DFT results

Q: What does LAK on r2SCAN geometries give for Zn-substituted SiGe (F-43m, 3.12% Zn occupancy on the Si site, 7.3×10²⁰ cm⁻³) (ordered alloy, periodic array of neutral dopants, at the undoped r2SCAN lattice, no spin-orbit coupling) (remark: not checked against measurements; the band is ill-defined at some k-points)?
A: The Fermi-surface spectral weight of the unfolded band is 59 %, the zinc admixture in the band at the Fermi energy is 10 % and the replaced-atom character of the undoped band at the Fermi surface is 1.3 %.

Task: estimate the TASK on r2SCAN geometries result for substitutionally Ga-doped w-CdSe (P6₃mc), Ga_Cd at 2.78% site fraction of the Cd sublattice, 4.9×10²⁰ cm⁻³ (periodic array of neutral dopants, at the undoped r2SCAN+rVV10 lattice, no spin-orbit coupling) (remark: not checked against measurements).
Answer: Fermi-surface spectral weight of the unfolded band 62 %, gallium admixture in the band at the Fermi energy 18 % and replaced-atom character of the undoped band at the Fermi surface 1.5 %

Task: estimate the r2SCAN meta-GGA result for Sn-doped GaAs (F-43m, 6.25% of As sites substituted, 1.4×10²¹ cm⁻³) (periodic array of neutral dopants, at the undoped r2SCAN lattice, no spin-orbit coupling) (remark: not checked against measurements).
Answer: Fermi-surface spectral weight of the unfolded band 60 %, tin admixture in the band at the Fermi energy 18 % and replaced-atom character of the undoped band at the Fermi surface 4.5 %

Q: What does HSE06 on r2SCAN geometries give for C-substituted BP (F-43m, 1.56% C occupancy on the B site, 6.7×10²⁰ cm⁻³) (periodic array of neutral dopants, at the undoped r2SCAN lattice, no spin-orbit coupling) (remark: not checked against measurements)?
A: The Fermi-surface spectral weight of the unfolded band is 63 %, the carbon admixture in the band at the Fermi energy is 6.8 % and the replaced-atom character of the undoped band at the Fermi surface is 0.6 %.

Task: estimate the HSE06 on r2SCAN geometries result for Cd-substituted AlAs (F-43m, 3.12% Cd occupancy on the Al site, 6.8×10²⁰ cm⁻³) (periodic array of neutral dopants, at the undoped r2SCAN lattice, no spin-orbit coupling) (remark: not checked against measurements).
Answer: Fermi-surface spectral weight of the unfolded band 69 %, cadmium admixture in the band at the Fermi energy 6.1 % and replaced-atom character of the undoped band at the Fermi surface 0.5 %

Task: estimate the TASK on r2SCAN geometries result for Si-doped GaP (F-43m, 6.25% of P sites substituted, 1.5×10²¹ cm⁻³) (periodic array of neutral dopants, at the undoped r2SCAN lattice, no spin-orbit coupling) (remark: not checked against measurements).
Answer: Fermi-surface spectral weight of the unfolded band 69 %, silicon admixture in the band at the Fermi energy 10 % and replaced-atom character of the undoped band at the Fermi surface 4.6 %

Task: estimate the LAK on r2SCAN geometries result for GaN (P63mc) with Hf on 6.25% of the Ga sites (2.7×10²¹ cm⁻³) (periodic array of neutral dopants, at the undoped r2SCAN lattice, no spin-orbit coupling) (remark: not checked against measurements).
Answer: Fermi-surface spectral weight of the unfolded band 54 %, hafnium admixture in the band at the Fermi energy 19 % and replaced-atom character of the undoped band at the Fermi surface 2.3 %